| formula | case | method | remark | initial-state chemical shift of the Ga 1s binding energy from its mean in the defect-free film [eV] | Ga 1s binding energy shift in the initial-state approximation, relative to the same atom without the defect [eV] |
|---|---|---|---|---|---|
| amorphous Ga-Zn oxide (Ga:Zn = 2:1) | Ga atom (bonded to 4 O; 3.62 Å from the defect) at an O vacancy holding one H (charge +1; as H on metal; the missing O was bonded to 2 Ga and 1 Zn; nearest metals Ga at 1.6 Å, Zn at 2.4 Å, Ga at 2.4 Å, Ga at 3.1 Å and Ga at 3.1 Å) | r²SCAN | not checked against measurements; a learned potential made the glass; without the cell's charged background, about 0.2 eV higher per unit of positive charge; with the core hole its sign may differ | -0.38 | 0.12 |
| amorphous In-Ga-Zn-O (In:Ga:Zn = 2:3:1) | Ga atom (bonded to 4 O; to 5 O without the defect; 2.40 Å from the defect) at an O vacancy (charge +2; the missing O was bonded to 1 In and 2 Ga; nearest metals Ga at 2.4 Å, In at 2.5 Å, Ga at 3.4 Å, In at 3.4 Å and Ga at 3.4 Å) | r²SCAN | not checked against measurements; a learned potential made the glass; includes a lasting rearrangement of the glass; without the cell's charged background, about 0.2 eV higher per unit of positive charge; with the core hole its sign may differ | -0.19 | 0.18 |
| a-In-Ga-O (cation ratio In:Ga = 1:2) | Ga atom (bonded to 6 O; 2.52 Å from the defect) at interstitial H (charge +1; as a hydroxyl; nearest metals Ga at 2.4 Å, Ga at 2.5 Å, In at 3.0 Å, Ga at 3.2 Å and Ga at 3.3 Å) | r²SCAN | not checked against measurements; a learned potential made the glass; includes a lasting rearrangement of the glass; without the cell's charged background, about 0.2 eV higher per unit of positive charge; with the core hole its sign may differ | -0.04 | 0.01 |
| a-In-Ga-O (cation ratio In:Ga = 1:5) | Ga atom (bonded to 4 O; to 5 O without the defect; 3.94 Å from the defect) at an O vacancy (charge 0; the missing O was bonded to 1 In and 2 Ga; nearest metals In at 1.4 Å, Ga at 1.5 Å, Ga at 2.5 Å, In at 3.4 Å and Ga at 3.6 Å) | r²SCAN | not checked against measurements; a learned potential made the glass; with the core hole its sign may differ | 0.15 | 0.14 |